PBEsol on r²SCAN geometries predicts that Ge on Ga's site at the intrinsic stacking fault on (111) in GaN [F-43m] (charge +1) (remark: not checked against measurements) has a dopant segregation energy at the site closest to the fault plane, taken from the side of the polar fault with the lower dopant energy, negative values meaning segregation is favored of 0.085 eV and a minimum segregation energy over sites near the planar fault, for the side of the polar fault on which the defect has the lower energy, negative if bound to the fault of 0.008 eV.